DFT results

crystal, system, method, remark, result
amorphous SiO2 with 2.1 OSiMe3 and 2.1 OH per nm², "C atom (in C5H9N2, which has no bond to the surface; bonded to H, C and N; one of 2 alike) of reacted 1,3-dimethylimidazol-2-ylidene (turned into C5H9N2 (with H from the slab, with no bond to the surface)), coverage 0.69 per nm²", r²SCAN ΔSCF on r²SCAN+rVV10 geometries, "its lab check passed, but had no case like this; one small patch, and a learned potential made the glass; the surface is metastable, as it has a lower form; other products may be lower", "C 1s BE (vs. E_vac of the adsorbate-free surface, one-point calibration to experiment) 291.79 eV"
"HfO₂(001) (monoclinic, clean surface)", "C atom (in C6H16NSi; bonded to 3 H and C; one of 4 alike) of reacted SiH3(NiPr2) (split into C6H16NSi (on Hf and O) and H (on Hf)), coverage 0.95 per nm²", HSE06 ΔSCF on r²SCAN+rVV10 geometries, "its lab check passed, but had no case like this; the surface is metastable, as it has a lower form; other products may be lower", "C 1s BE (vs. E_vac of the adsorbate-free surface, one-point calibration to experiment) 290.29 eV"
clean β-Si₃N₄(0001) surface, "C atom (in C11H22HfN3; bonded to 3 H and N; one of 6 alike) of reacted HfCp(NMe2)3 (split into C11H22HfN3 (on N and Si) and H (on N)), coverage 0.67 per nm²", HSE06 ΔSCF on r²SCAN+rVV10 geometries, "its lab check passed, but had no case like this; the surface is metastable, as it has a lower form; other products may be lower", "C 1s BE (vs. E_vac of the adsorbate-free surface, one-point calibration to experiment) 290.99 eV"
bare Ge(100) p(2×2) surface with tilted dimers, "C atom (in C2H6N; bonded to 3 H and N; one of 2 alike) of the adsorbed product of the step Sn(NMe2)4 → Sn(NMe2)3* + NMe2*, coverage 0.78 per nm²", r²SCAN ΔSCF on r²SCAN+rVV10 geometries, "its lab check passed, but had no case like this; the product may have lower forms", "C 1s BE (vs. E_vac of the adsorbate-free surface, one-point calibration to experiment) 290.10 eV"
Ru(0001)-(2×2) with 0.25 ML of O in hcp sites, "C atom (in C8H20N2Si; bonded to 3 H and C; C-C 1.53 Å; one of 5 alike) of reacted SiH2(NHtBu)2 (split into C8H20N2Si (on O and Ru) and 2 × H (on Ru)), coverage 0.57 per nm²", r²SCAN ΔSCF on r²SCAN+rVV10 geometries, "its lab check passed, but had no case like this; other products may be lower", "C 1s binding energy (referenced to the Fermi level, calibrated to one measured line) 284.50 eV"
bare W(110), "C atom (bonded to 3 H and C; one of 4 alike) of intact adsorbed Hf(NEtMe)4, coverage 0.67 per nm²", PBEsol ΔSCF on r²SCAN+rVV10 geometries, "its lab check passed, but had no case like this; the hole is probably overscreened in this small cell; a charge-transfer final state, so the main line may lie higher", "C 1s binding energy (referenced to the Fermi level, calibrated to one measured line) 285.34 eV"
bare hexagonal La₂O₃(0001) surface, "C atom (bonded to H and 2 C; one of 3 alike) of intact adsorbed pyridine, coverage 0.83 per nm²", PBEsol ΔSCF on r²SCAN+rVV10 geometries, "its lab check passed, but had no case like this; a little less sure, as it converged slowly", "C 1s BE (vs. E_vac of the adsorbate-free surface, one-point calibration to experiment) 290.35 eV"
bare Co(0001) surface, "C atom (bonded to 2 H, O and C) of intact adsorbed BuOH, coverage 1.19 per nm²", PBEsol ΔSCF on r²SCAN+rVV10 geometries, "its lab check passed, but had no case like this", "C 1s binding energy (referenced to the Fermi level, calibrated to one measured line) 286.35 eV"